{"formula": "orthorhombic Zr5CN4", "sg": "Immm, orthorhombic", "case": "neutral B interstitial (B_i), relative to the pure elements, supercell of 30 atoms", "xc": "DFT-HSE06", "remark": "doubtful: it includes the strain energy of another functional's geometry", "formation energy [eV]": 4.01}